Crystal; Case; Theory; Remark; ⁷¹Ga quadrupolar coupling constant C_Q [MHz]
amorphous InGaZnO4; "Ga atom (bonded to 5 O; 3.71 Å from the defect) at an O vacancy holding one H (charge -1; as H on metal; the missing O was bonded to 3 In and 1 Zn; nearest metals Zn at 1.6 Å, In at 2.0 Å, In at 2.3 Å, In at 2.5 Å and Ga at 3.6 Å)"; HSE06 on r²SCAN geometries; "such values missed their lab check; a learned potential made the glass; metals trap two of the electrons, and in HSE06 such forms are almost never as stable as charge +1"; -12.3